Computed values

Task: estimate the rVV10 result for Cr3CoTe4Br4 (P1).
Answer: cell volume per atom 26.1 Å³/atom

Task: estimate the r2SCAN result for V2GaC (P6_3/mmc, No. 194).
Answer: cell volume per atom 11.8 Å³/atom